DFT results

Ag$_{2}$NbO$_{2}$(PO$_{4}$) (space group No. 12) / r²SCAN + spin-orbit coupling / valence-band spin splitting: 0.00 meV / spin-splitting coefficient α$_{VB}$: 0.00 eV Å / conduction band spin-splitting energy: 0.00 meV / k-linear conduction-band spin-splitting coefficient: 0.00 eV Å
CsRb(SH)$_{2}$ (space group No. 6) / r²SCAN + spin-orbit coupling / valence-band spin splitting: 0.00 meV / spin-splitting coefficient α$_{VB}$: 0.09 eV Å / conduction band spin-splitting energy: 0.00 meV
KPbAsF6 (space group P3) / r²SCAN + spin-orbit coupling / valence-band spin splitting: 0.00 meV / conduction band spin-splitting energy: 390 meV
Mg$_{4}$Sb$_{2}$O$_{9}$ (space group No. 2) / r²SCAN + spin-orbit coupling / valence-band spin splitting: 0.00 meV / spin-splitting coefficient α$_{VB}$: 0.00 eV Å / conduction band spin-splitting energy: 0.00 meV / k-linear conduction-band spin-splitting coefficient: 0.00 eV Å
cubic strontium fluoride (space group No. 225) / r²SCAN + spin-orbit coupling / valence-band spin splitting: 0.00 meV / spin-splitting coefficient α$_{VB}$: 0.00 eV Å / conduction band spin-splitting energy: 0.00 meV / k-linear conduction-band spin-splitting coefficient: 0.00 eV Å
In$_{2}$O$_{3}$ (indium oxide) (space group No. 194) / r²SCAN + spin-orbit coupling / valence-band spin splitting: 0.00 meV / spin-splitting coefficient α$_{VB}$: 0.00 eV Å / conduction band spin-splitting energy: 0.00 meV / k-linear conduction-band spin-splitting coefficient: 0.00 eV Å
K2SrP2O6 (space group C2/m) / r²SCAN + spin-orbit coupling / valence-band spin splitting: 0.00 meV / spin-splitting coefficient α$_{VB}$: 0.00 eV Å / conduction band spin-splitting energy: 0.00 meV / k-linear conduction-band spin-splitting coefficient: 0.00 eV Å
ZnSiN2 (space group I-42d) / r²SCAN + spin-orbit coupling / valence-band spin splitting: 7 meV / conduction band spin-splitting energy: 0.00 meV
Sr$_{5}$Ge$_{2}$N$_{6}$ (space group No. 15) / r²SCAN + spin-orbit coupling / valence-band spin splitting: 0.00 meV / spin-splitting coefficient α$_{VB}$: 0.00 eV Å / conduction band spin-splitting energy: 0.00 meV / k-linear conduction-band spin-splitting coefficient: 0.00 eV Å
ScIn$_{3}$F$_{6}$ (space group No. 69) / r²SCAN + spin-orbit coupling / valence-band spin splitting: 0.00 meV / spin-splitting coefficient α$_{VB}$: 0.00 eV Å / conduction band spin-splitting energy: 0.00 meV / k-linear conduction-band spin-splitting coefficient: 0.00 eV Å
Sr$_{2}$CeO$_{4}$ (distrontium cerate) (space group No. 55) / r²SCAN + spin-orbit coupling / valence-band spin splitting: 0.00 meV / spin-splitting coefficient α$_{VB}$: 0.00 eV Å / conduction band spin-splitting energy: 0.00 meV / k-linear conduction-band spin-splitting coefficient: 0.00 eV Å
C$_{20}$H$_{28}$N$_{6}$O$_{6}$ (space group No. 2) / r²SCAN + spin-orbit coupling / valence-band spin splitting: 0.00 meV / spin-splitting coefficient α$_{VB}$: 0.00 eV Å / conduction band spin-splitting energy: 0.00 meV / k-linear conduction-band spin-splitting coefficient: 0.00 eV Å
C13H14N4OS (space group P21) / r²SCAN + spin-orbit coupling / valence-band spin splitting: 1 meV / conduction band spin-splitting energy: 0.00 meV
La2MgN2I2 (space group I4/mmm) / r²SCAN + spin-orbit coupling / valence-band spin splitting: 0.00 meV / spin-splitting coefficient α$_{VB}$: 0.00 eV Å / conduction band spin-splitting energy: 0.00 meV / k-linear conduction-band spin-splitting coefficient: 0.00 eV Å
C$_{18}$H$_{14}$N$_{2}$O$_{5}$ (space group No. 36) / r²SCAN + spin-orbit coupling / valence-band spin splitting: 0.00 meV / conduction band spin-splitting energy: 0.00 meV
CsLu$_{2}$F$_{7}$ (space group No. 65) / r²SCAN + spin-orbit coupling / valence-band spin splitting: 0.00 meV / spin-splitting coefficient α$_{VB}$: 0.00 eV Å / conduction band spin-splitting energy: 0.00 meV / k-linear conduction-band spin-splitting coefficient: 0.00 eV Å